Simulation summary

W_Ir at the Σ5 (310)[001] STGB of CsCl-type IrAl, Γ = 1/0.85 atoms/nm²
functional: RPBE
remark: not checked against measurements
impurity segregation energy at the most favourable site with respect to a substitutional lattice site in bulk IrAl (negative = exothermic): -0.45 eV